1. CsNaSeF6 (P312, #149): r²SCAN formation energy from the elements -2.3 eV/atom
2. RbAg$_2$Br$_6$ (C2/m, no. 12): r2SCAN+rVV10 g(E$_F$) 0.30 per eV per atom
3. TlInGaBr$_3$ (P2$_1$/m, no. 11): r2SCAN+rVV10 electric field gradient (EFG) V$_{zz}$ at gallium nuclei 2.59 ×10²¹ V/m², EFG asymmetry parameter η at the Ga site 0.88, magnitude of e²qQ/h at the Ga site 10.7 MHz, highest Ga NQR frequency 6.01 MHz
4. HfTiIr (Imma, no. 74): r²SCAN K$_0$ 193 GPa
5. RbCoTaS$_3$ (P2$_1$/m, no. 11): r²SCAN magnetic moment per atom 0.2 μB/atom
6. C$_{12}$H$_9$CoO$_4$ (C2/c, no. 15): r2SCAN+rVV10 ⟨V$_{Bader}$⟩(Co) 9.7 Å3, ⟨V$_{Bader}$⟩(H) 5.2 Å3, ⟨V$_{Bader}$⟩(C) 9.1 Å3, ⟨V$_{Bader}$⟩(O) 17.5 Å3
7. C$_{15}$H$_6$BrNO$_3$ (P$\bar{1}$, no. 2): r2SCAN+rVV10 effective mass of electrons 3.10 m0
8. Mg$_2$NiRuSb$_2$ (Ibam, no. 72): r²SCAN 400–700 nm absorption cross section per volume of a sphere in water in the small-particle limit 13 μm²/μm³, 700–1350 nm absorption cross section per volume of a sphere in water in the small-particle limit 9.4 μm²/μm³